Computed values

LDA run on BaBi (P-6m2) finished: formation enthalpy = -0.9 eV/atom
LDA run on Zr2SnS6 (P-3m1) (remark: doubtful: it includes the strain energy of another functional's geometry) finished: formation enthalpy = -1.3 eV/atom
PBEsol run on GaHgSbTe (R3m) finished: formation enthalpy = -0.1 eV/atom
PET-MAD-S 1.6 (machine-learned potential) run on HgS3TeZn3 (P3m1) finished: formation enthalpy = -0.7 eV/atom
r²SCAN run on As3B4Ga2Sb3 (P3m1) finished: formation enthalpy = 0.1 eV/atom
PBEsol run on Ru2Sc3Si (P4/mmm) finished: formation enthalpy = -0.7 eV/atom
r²SCAN run on FeLaO9Ru2Sr2 (P-3m1) finished: formation enthalpy = -2.3 eV/atom
HSE06 run on Cu2MnZrTe4 (Fmm2) finished: formation enthalpy = -0.5 eV/atom
LDA run on BrPTe (P3m1) finished: formation enthalpy = -0.3 eV/atom
LDA run on CsRbCa2P2 (P4mm) finished: formation enthalpy = -0.9 eV/atom
RPA@r²SCAN run on CaGeMg (F-43m) finished: formation enthalpy = -0.5 eV/atom
r²SCAN run on Au3Ta (P4/mmm) finished: formation enthalpy = -0.1 eV/atom
r²SCAN run on Ba3O9Sc2Zr (P-3m1) finished: formation enthalpy = -3.2 eV/atom
LDA run on AgIr2Sc3 (P4/mmm) finished: formation enthalpy = -0.9 eV/atom
r²SCAN run on Au2In (Cmcm) (remark: doubtful: it relaxed to a cell whose proportions differ from the given one's by over 8%) finished: formation enthalpy = -0.2 eV/atom
HSE06 run on Hg2MgSe2Te (Imm2) finished: formation enthalpy = -0.6 eV/atom
LDA run on Au2Nb3Ta (Amm2) (remark: doubtful: it includes the strain energy of another functional's geometry) finished: formation enthalpy = -0.1 eV/atom
r²SCAN run on CsKPdGe2 (P-6m2) finished: formation enthalpy = -0.1 eV/atom
WC run on HgKSbSr (F-43m) finished: formation enthalpy = -0.6 eV/atom
PBEsol run on Al3GaRh4 (P4/mmm) finished: formation enthalpy = -1.0 eV/atom
LDA run on Ga2Ir (Immm) finished: formation enthalpy = -0.3 eV/atom
PBEsol run on CaO6SrZr2 (Pmc21) finished: formation enthalpy = -3.4 eV/atom
PET-MAD-S 1.6+D3(BJ) (machine-learned potential) run on At2Cd (R-3m) finished: formation enthalpy = -0.7 eV/atom
HSE06 run on BaCoLaO4 (I4mm) (remark: doubtful: it relaxed to a cell whose proportions differ from the given one's by over 8%) finished: formation enthalpy = -2.5 eV/atom
optB86b-vdW run on TaPd2 (I4/mmm) (remark: doubtful: it includes the strain energy of another functional's geometry) finished: formation enthalpy = -0.4 eV/atom
r²SCAN run on AgLaSn (P63/mmc) finished: formation enthalpy = -0.7 eV/atom
r²SCAN+rVV10 run on TiFeNiSi2 (I-4m2) finished: formation enthalpy = -0.5 eV/atom
SG4 run on AuCa8Pd3 (P422) finished: formation enthalpy = -0.5 eV/atom
r²SCAN run on Mg4Sc3Ag (Im-3m) finished: formation enthalpy = 0.0 eV/atom
LAK run on Pd5Sn (C2/m) (remark: doubtful: it includes the strain energy of another functional's geometry) finished: formation enthalpy = -0.3 eV/atom
HSE06 run on AgCsMgTe2 (I-4m2) (remark: doubtful: it includes the strain energy of another functional's geometry) finished: formation enthalpy = -0.9 eV/atom
r²SCAN+SOC run on AgAlF6K (C2) finished: formation enthalpy = -2.8 eV/atom